C16 Zr₂Fe
functional: r2SCAN
bulk modulus: 101 GPa

K2Sn2O3 [R32]
functional: r²SCAN+rVV10
bulk modulus: 36 GPa

MgAlIrS₄ [Imma]
functional: r2SCAN
bulk modulus: 100 GPa

Mg₃BiN [P6₃/mmc]
functional: r2SCAN
bulk modulus: 70 GPa